DFT results

Compound; Space group; Method; Result
Cu5Ti; F-43m; linear response in r2SCAN; electron-phonon coupling constant λ 0.81
Y2ReTc3; P63/mmc; r2SCAN; cell volume per atom 18 Å³/atom
SSb4Y5; I4/m; r2SCAN; "shear modulus G 43 GPa; modulus of elasticity 107 GPa"
Li2O2Pt; Immm; r2SCAN+rVV10; "a-axis lattice thermal conductivity at 300 K (r2SCAN, phonon BTE) 28.37 W/m·K; BTE-calculated b-direction phonon thermal conductivity κ_ph at 300 K in r2SCAN 8.32 W/m·K; lattice contribution to the c-axis thermal conductivity at 300 K from Boltzmann transport theory at the r2SCAN level 9.66 W/m·K; MFP below which phonons contribute 50% of κ_lat at 300 K (r²SCAN, BTE) 30.7 nm; isotope-pure κ_ph at T = 300 K, averaged over directions (BTE, r2SCAN) 15.59 W/m·K; four-phonon scattering rate of heat-carrying phonons normalized to their total rate at 300 K (Boltzmann equation, r2SCAN functional) 12.5 %"